Calculated properties

* S substituting for Ni at the coincidence interface of Pnma NiSi(010) with two sheets of graphene, substituting for Ni 1.3 Å from the interface plane, one solute atom per 1.13 nm², matched at 4:21 surface cells, rotated by 12.6°, graphene strained by 2.4% and 1%: r2SCAN+rVV10 (remark: not checked against measurements; an idealized interface, with no sites tried inside the graphene) ΔE_seg from a substitutional site in bulk NiSi (negative = attractive) -3.80 eV
* amorphous 2:1:3 indium-gallium-zinc oxide, Zn atom (bonded to 4 O; 2.47 Å from the defect) at interstitial H (charge +1; as a hydroxyl; nearest metals Zn at 2.3 Å, Zn at 2.5 Å, Zn at 2.5 Å, Zn at 2.6 Å and Ga at 2.8 Å): DFT (r2SCAN) (remark: such values missed their lab check; a learned potential made the glass) C_Q (e²qQ/h) of ⁶⁷Zn -25.1 MHz, quadrupolar asymmetry parameter ηQ 0.70
* amorphous GaZnO_x (Ga/Zn = 1/1), nearest metal to an H on metal at an O vacancy holding two H (charge 0): r2SCAN ΔSCF (remark: not checked against measurements; a learned potential made the glass; some sites include a lasting rearrangement of the glass) Ga 2p core-level shift (CLS) averaged over 9 Ga sites and referenced to the mean Ga binding energy in the defect-free film -0.01 eV, min. ΔBE(Ga 2p) (9 Ga sites, vs. mean Ga BE of the defect-free film) -0.59 eV, Ga 2p core-level shift (CLS) from the mean Ga 2p BE of the defect-free film, maximum across the 9 sites that are Ga 0.37 eV, 1-standard-deviation spread of the Ga 2p XPS chemical shift over the 9 sites at which that atom is gallium 0.34 eV, relative Ga 2p binding energy (Ga mean in the defect-free film set to zero), mean across the 6 sites with 3 O + 1 H coordination -0.13 eV, relative Ga 2p binding energy (Ga mean in the defect-free film set to zero), mean across the 3 sites with 4 O + 1 H coordination 0.23 eV
* zinc-blende GaAs in F-43m, O on As's site next to Te on As's site, charge +1, spin 1/2, about C1 symmetry, nucleus: As with 4 Ga at 2.42 to 2.46 Å, 2.46 Å from the atom with the most spin: DD-PBE0 on HSE06 geometries (remark: this charge is never the stable one; the isotropic part lacks core polarization) ⁷⁵As isotropic hfcc 57.7 MHz, ⁷⁵As anisotropic hyperfine constant b (A∥ = a + 2b) 15.3 MHz
* Hf0.5Zr0.5O2 (polar orthorhombic, No. 29) doped with Sc and P on 6.25% and 6.25% of the cation sites respectively, zero pressure, one Hf14Zr14Sc2P2O64 SQS: DFT (PBEsol) (remark: not checked against measurements) lattice parameter a 5.243 Å, cell length b 5.003 Å, lattice parameter c 5.066 Å
* bare tetragonal SrTiO3(001), TiO2-ended, ordered monolayer of the phosphonic acid C12H27O3P (R-PO(OH)2 → RPO3H* + H*, R = dodecyl, H* on a surface anion), molecules packed at 2.2 per nm², 2 to a cell: rev-vdW-DF2 (remark: this kind of calculation missed its lab check; such changes were mostly too negative) change in work function after coating, taken as the vacuum-level step with band bending neglected -0.67 eV
* cubic In2O3, oxygen-site tellurium, N↑ − N↓ equivalent to 1 μB at q = +3 and 0 μB at q = +2, higher-lying local minimum at q = +2: DFT (r2SCAN) (remark: it has rearranged away from the named sites; one charge is never the lowest (negative U); this method missed its lab check) (3+/2+) CTL above the VBM 1.05 eV, (3+/2+) CTL below the CBM 0.62 eV
* the transition state of the gas-phase insertion Sn(CH3)4 + SiHCl → Sn(SiHClCH3)(CH3)3, singlet path: ωB97X-D3(BJ) Sn···C separation in the bond undergoing cleavage 2.38 Å, Sn-C Mayer bond order (breaking bond) 0.54, length of the forming Sn–Si bond 2.71 Å, Mayer bond order of the incipient Sn···Si bond 0.48, length of the forming Si–C bond 2.33 Å, Mayer bond order of the incipient Si···C bond 0.58
* wurtzite BeO in P63mc, F on O's site next to interstitial H, charge 0, Cs symmetry, atom: the defect's F, with 2 Be and 1 H as neighbours: DFT (r2SCAN) largest wavenumber from the one-atom partial Hessian (rest of the lattice frozen) 534 cm⁻¹, Einstein wavenumber along the intermediate principal axis (all other atoms fixed) 506 cm⁻¹, ν̃_E (softest axis, all other atoms fixed) 235 cm⁻¹
* gas-phase protolysis Ru(CH3)Cp(CO)2 + HCOOH → Ru(HCOO)Cp(CO)2 + CH4: PBE0-D3(BJ)//ωB97X-D3(BJ) (remark: the same calculation in ωB97M-V missed its lab check on transition metals' reaction enthalpies) heat of reaction ΔH at 298 K -48.9 kJ mol⁻¹
* amorphous InZnO_x (In/Zn = 2/1), O atom (neighbours In at 2.00 Å (which has 4 O), In at 2.12 Å (6 O), In at 2.16 Å (6 O); 2.0 Å from the defect) at an O vacancy (charge +2; the missing O was bonded to 3 In and 1 Zn; nearest metals In at 2.0 Å, Zn at 2.4 Å, In at 2.5 Å, In at 2.6 Å and Zn at 3.2 Å), broadening of 1 eV, energy axis shifted so the ZnO peak matches experiment: r2SCAN with a full core hole (remark: such values missed their lab check; a learned potential made the glass) leading-edge position of the O K-edge XAS at σ_abs = 0.25 Mb 530.86 eV, normalized first moment of the O K-edge XAS spectrum over 528–548 eV 538.23 eV, 1st peak energy in O K-XANES (of 3 peaks) 533.5 eV, photon energy of O K-edge absorption peak 2 of 3 536.6 eV, position of the 3rd of 3 oxygen K-edge X-ray absorption peaks 538.9 eV
* pristine Co(0001), surface Co atom (bonded to 9 Co, and to Ga of the adsorbate; level with the adsorbate-free surface's top heavy atom; one of 3 alike) beside reacted GaCl3 (split into ClGa (on Co) and 2 × Cl (on Co)), surface concentration Γ = 1.19 nm⁻²: RPBE ΔSCF on r2SCAN+rVV10 geometries (remark: its lab check passed, but had no case like this; other products may be lower; about the mean of a spin-split line) ΔBE(Co 2p3/2) vs. the substrate peak -0.15 eV
* bare Ru(0001), band of the Si-F stretch of F bonded to Ru and Si (mixed with the Si-F stretch of F bonded to Si; one mode per cell) at the reacting site before the step F* + SiF3* → SiF4 (earlier: SiF4 dissociates at its bond to F), 1.0 nm² cell: DFT (PBEsol) (remark: not checked against measurements) IR band intensity per simulation cell (electric field along the surface normal) 19 km/mol
* silanol-terminated SiO2 (α-cristobalite, (101) face) with 4.9 single ≡Si–OH sites per nm², N atom (in C8H21N2Sn; bonded to 2 C and Sn; accepting an H bond from O; one of 2 alike) of the adsorbed product of the step O-H* + Sn(tBu)(NMe2)3 → O-Sn(tBu)(NMe2)2* + HNMe2, surface concentration Γ = 0.61 nm⁻²: PBEsol ΔSCF on r2SCAN+rVV10 geometries (remark: its lab check passed, but had no case like this; the product may have lower forms) N 1s BE (vs. E_vac of the adsorbate-free surface, one-point calibration to experiment) 404.30 eV
* TiSi in Pnma, interstitial N next to a vacancy of Ti: PBEsol + defect scattering theory (remark: not checked against measurements; only the initial slope, as a whole at.% may add far less) Tr(Δρ0)/(3c) (c → 0) 110 μΩ cm per at.%
* cubic Y2O3 in Ia-3, F on O's site next to Hf on Y's site, charge -2, spin 1, on the Y site with 6 O at a mean 2.28 Å, about C1 symmetry, nucleus: Hf with 5 O at 2.09 to 2.24 Å, part of the defect, 3.72 Å from the atom with the most spin: DD-PBE0 on HSE06 geometries (remark: hardly checked against measurements for such a metal; the isotropic part lacks core polarization) isotropic hyperfine coupling constant of ¹⁷⁷Hf -8.96 MHz, axial part (A∥ − A_iso)/2 of the ¹⁷⁷Hf hyperfine tensor 4.15 MHz
* diamond-cubic Ge in Fd-3m, Mn on Ge's site, neutral, 3 unpaired electrons, 1e20 defects/cm³: PBEsol (partly with r2SCAN force constants) + T-matrix and Boltzmann transport (remark: the same calculation in r2SCAN missed its lab check; leaves out scattering by the defect's spin or reorientation; from a small supercell, whose images affect the defect strongly; the host's gap nearly or wholly closes in this functional) lattice thermal conductivity (T = 300 K, boundary mean free path Λb = 20 nm) 5.35 W/mK, lattice thermal conductivity (T = 300 K, boundary mean free path Λb = 100 nm) 9.19 W/mK, lattice thermal conductivity (T = 300 K, boundary mean free path Λb = 1000 nm) 13.7 W/mK
* ZrO2(001) (monoclinic, clean surface), ordered monolayer of the phosphonic acid C18H39O3P (R-PO(OH)2 → RPO3H* + H*, R = octadecyl, H* on a surface anion), molecules packed at 2.48 per nm², 2 to a cell: BEEF-vdW on rev-vdW-DF2 geometries (remark: this kind of calculation missed its lab check; such changes were mostly too negative; the surface may rebuild to a lower form; protons moved, so the layer isn't quite the equation's product; includes a rearrangement of the surface) change in work function after coating, taken as the vacuum-level step with band bending neglected -1.43 eV
* N_O substitutional defect near the SiO2/Al0.25Ga0.75N interface, polar-face model, interface 1, a-SiO2 on the metal face of Al0.25Ga0.75N(0001), 1.1 Å into the SiO2, Al/Si coordination 1/1: HISS (remark: one site in one model; shallow levels aren't counted) preferred charge state in the p-type limit (Fermi level at the Al0.25Ga0.75N VBM) 3 e, q(EF = E_CBM), Al0.25Ga0.75N -1 e
* perovskite SrHfO3 with 1 In for Hf and 1 F for O in 8 formula units, lowest arrangement found, stress-free, space group P1, pseudocubic axes a ≤ b ≤ c, single domain at 0 K and fixed strain: DFT (PBEsol) (remark: not checked against measurements) large-signal εr (E ∥ c, ±1 MV/cm) 29.3, induced polarization along c at 1 MV/cm 2.51 μC/cm², stored energy density ∫E dP from 0 to 1 MV/cm along c 1.25 J/cm³
* yttrium and tantalum co-doped HfO2, antipolar orthorhombic phase (Pbca), at 6.25% and 6.25% of cation sites, respectively, on a (001) polar-phase template at 0% epitaxial strain, in its own energetically favored orientation, one Hf28Y2Ta2O64 quasirandom configuration: r2SCAN+rVV10 (remark: not checked against measurements) energy relative to the polar o-phase (Pca2_1) film -17.8 meV per formula unit
* amorphous GaZnO_x (Ga/Zn = 5/1), O atom (bonded to 3 Ga; 2.77 Å from the defect) at an O vacancy (charge +2; the missing O was bonded to 3 Ga; nearest metals Ga at 2.2 Å, Ga at 2.4 Å, Ga at 2.5 Å, Ga at 2.5 Å and Ga at 2.8 Å): DFT (r2SCAN) (remark: not checked against measurements; a learned potential made the glass; includes a lasting rearrangement of the glass; without the cell's charged background, about 0.2 eV higher per unit of positive charge; with the core hole its sign may differ) initial-state O 1s core-level binding energy shift relative to the O average in the defect-free film 0.24 eV, O 1s binding energy shift without final-state effects, relative to the same atom in the absence of the defect 0.30 eV
* gaseous Al(SiHClCH3)(CH3)Cl: ωB97X-D3(BJ) net dipole moment 0.34 D
* C in Fd-3m, Al on C's site next to S on C's site, charge 0, spin 1/2, about Cs symmetry, nucleus: C with 3 C at 1.48 to 1.55 Å and 1 S at 1.71 Å, 1.71 Å from the atom with the most spin, mean of 2 alike: r2SCAN on HSE06 geometries (remark: in a test radical the isotropic part was over 25% off the all-electron value) A_iso(¹³C) 161 MHz, axial component b of the carbon-13 hyperfine tensor (A∥ = a + 2b) 19.4 MHz
* the reaction CH3OH* → CH2OH* + H* on Mo(110) precovered with 2.3 acac per nm², 1.75 nm² cell, acac: acetylacetonate: harmonic transition-state theory on optB88-vdW//rev-vdW-DF2 (remark: the same calculation in rev-vdW-DF2 missed its lab check on clean surfaces' barriers; the layer has a lower arrangement that the search missed; the barrier may be too high, as the path starts above the reactants' lowest state; any barrier to entering the layer is left out) decadic logarithm of the reactive sticking coefficient at 300 °C in the absence of blocking by the layer -7.2
* amorphous InZnO_x (In/Zn = 1/2), O atom (bonded to 2 In and 1 Zn; 3.58 Å from the defect) at interstitial H (charge -1; as H on metal; nearest metals Zn at 1.7 Å, Zn at 2.0 Å, In at 2.0 Å, In at 2.8 Å and Zn at 3.3 Å): DFT (r2SCAN) (remark: such values missed their lab check; a learned potential made the glass; it may ionize in a larger cell; usually not the lowest form at this charge) oxygen-17 quadrupolar coupling C_Q 4.46 MHz, quadrupolar asymmetry parameter ηQ 0.21
* gaseous PtOCl2, name: dichlorooxoplatinum: G0W0@ωB97X-D3(BJ)//ωB97X-D3(BJ) (remark: not checked against measurements; a ground state's spin is unsure) ionisation energy of occupied level 13, counted from the highest, degenerate levels grouped 14.0 eV, ionisation energy of occupied level 14, counted from the highest, degenerate levels grouped 14.0 eV, ionisation energy of occupied level 15, counted from the highest, degenerate levels grouped 14.4 eV, ionisation energy of occupied level 16, counted from the highest, degenerate levels grouped 14.5 eV, ionisation energy of occupied level 17, counted from the highest, degenerate levels grouped 15.3 eV, ionisation energy of occupied level 18, counted from the highest, degenerate levels grouped 15.6 eV
* Mo_Si defect near the amorphous SiO2/1L MoS2 interface, 4-coordinated site (all O) in amorphous SiO2, 4.2 Å away from interface 2: HSE06+D3(BJ) (remark: one site in one model) spin-only total magnetic moment of the supercell, charge state +1 1 μB, closest-neighbor bond length of the Mo atom, to O, charge state +1 1.797 Å, net atomic charge on the Mo atom from IAO population analysis, charge state +1 1.85 e, Hirshfeld spin on the main spin-bearing atom, Mo, q = +1 0.76 μB
* short-circuited TaN(111)/Hf0.5Zr0.5O2(001)/TaN(111) capacitor with a polar Pca2_1 film and Ta-terminated electrodes, 8 cation planes thick, ordered alloy, rock-salt TaN strained to fit the film, abrupt single-domain model, polarization counted from cubic fluorite, with 1/2 F added for each outermost cation at its top interface: PBEsol on r2SCAN+rVV10 geometries (remark: not checked against measurements; an electrode reconstructed) ferroelectric modulation of the two-interface mean electron barrier (P↑ minus P↓) -0.56 eV, ΔE (Pup state minus P_down state) -0.07 J/m²
* the reaction CH4* → CH3* + H* on Si-terminated C54-TiSi2(111) precovered with 10.3 CH3 per nm², 1.36 nm² cell: optB88-vdW//rev-vdW-DF2 (remark: the same calculation in rev-vdW-DF2 missed its lab check on clean surfaces' barriers; the surface itself rearranges; the layer rearranges into a lower form than its reference; the layer has a lower arrangement that the search missed; the barrier may be too high, as the path starts above the reactants' lowest state; counts from the reactant's rearranged layer; the top may be too high, as its layer is in a higher form than the reactant's; may include a further rebuilding of the surface) activation energy (Ea) relative to the adsorbed reactant state 3.09 eV
* single Ta atom adsorbed on Rh(111) at a biaxial strain of −1.5%: DFT (PBEsol) d(ad–Rh), shortest, most stable site 2.32 Å, Δz from the clean surface's topmost atom, at the most stable binding site 1.78 Å, net Bader charge at the lowest-energy adsorption site 1.04 e, absolute value of the Hirshfeld-projected spin moment on the adatom, most stable site 0.00 μB, energy in the hcp hollow less that in the fcc hollow -0.196 eV
* PH3 on clean Ag(111), undissociated, 0.87 molecules/nm²: r2SCAN+rVV10 closest bonding distance of adsorbate P to surface Ag 2.49 Å, largest P-H bond length change upon adsorption -0.006 Å